Simulation summary

gas-phase dissociation Hf(NMe2)3(OMe) → Hf(NMe2)2(OMe) + NMe2 | PBE0-D3(BJ)//ωB97X-D3(BJ) (remark: not checked against measurements) | bond dissociation energy at 0 K: 3.90 eV